Computed values

With HSE06, we obtain for AgK₂Rb₃Sb₂ [R3̄m] a theoretical smallest direct gap of 1.518 eV and a hole mass (harmonic mean over directions) of 0.963 m_e.

Calculations on silicon(II) sulfide [Imma] with HSE06+D3(BJ) yield a theoretical smallest direct gap of 0.975 eV.

With HSE06+D3, we obtain for C₁₀H₁₄MgN₄O₈ [P1̄] (at 1 GPa) a theoretical smallest direct gap of 4.780 eV.

Calculations on Sc2GeO4 [Fd-3m] with DD-PBE0 yield a theoretical smallest direct gap of 3.711 eV.